bulk Y2O3 crystal (Ia-3), etch reaction 1/2 Y2O3(s) + 3 Hdmae(g) → Y(dmae)3(g) + 1.5 H2O(g) (dmae = 2-dimethylaminoethoxide) by RPBE//r2SCAN+rVV10 (remark: only r2SCAN+rVV10 has a lab check's verdict) → overall reaction energy per atom removed 1.17 eV